hexagonal calcium lanthanum vanadium oxide (Ca₂La₃V₃O₁₃) (No. 176), (10-12) slab
functional: r2SCAN
vacuum work function: 3.28 eV

orthorhombic intermetallic CoNi (No. 62), (102) slab
functional: PBEsol
vacuum work function: 4.97 eV

orthorhombic cobalt ditelluride (No. 61), (010) slab
functional: r2SCAN+rVV10
vacuum work function: 4.66 eV

NbMn2 (P63/mmc), (10-10) surface
functional: r2SCAN
vacuum work function: 4.02 eV

orthorhombic samarium ruthenium boride (SmRu₂B₂) (No. 70), (111) slab
functional: r2SCAN
vacuum work function: 3.23 eV

A15 Nb₃Si (No. 223), (111) slab
functional: r2SCAN
vacuum work function: 3.75 eV

orthorhombic TmB₁₂C₂ (No. 71), (010) slab
functional: r2SCAN
vacuum work function: 4.42 eV

MnCo3NiAl4 (Cmmm), (010) surface
functional: r2SCAN
vacuum work function: 4.70 eV

orthorhombic technetium manganese boride (Tc₂MnB) (No. 63), (021) slab
functional: r2SCAN
vacuum work function: 4.36 eV

rhombohedral Pb₂SbF (No. 166), (10-14) slab
functional: r2SCAN+rVV10
vacuum work function: 3.74 eV

NbCrSn4 (F222), (011) surface
functional: r2SCAN
vacuum work function: 4.14 eV

tetragonal intermetallic Ni₂Pd₃ (No. 139), (510) slab
functional: r2SCAN
vacuum work function: 4.77 eV